[DFT (PBEsol)] Cr₂NiPt₅ (space group #139): ΔE_mix vs. Pm-3m CrPt₃ and Pm-3m CrNi₃ = -10.4 meV per atom, Poisson's ratio (Hill) = 0.294, isotropic aggregate VP = 4.941 km/s, polycrystalline transverse sound velocity = 2.671 km/s, θD from elastic constants = 369.3 K